Simulation summary

r²SCAN gives NbO2 (Fddd) a theoretical band gap of 0.00 eV. Experiment gives NbO2 (I41/a) a band gap of 0.88 eV.
HSEsol predicts that the (11-20) surface of Pb2SnS2Se (P3m1) (8.5 Å film) has a theoretical band gap of 1.58 eV.
GGA-PBE gives a (110) film of Co2GaAl (about 8 Å thick, with Sn for the outermost Al) a theoretical band gap of 0.00 eV.
GGA-PBEsol gives a sheet of NbW3TeS3Se4 a theoretical band gap of 0.00 eV.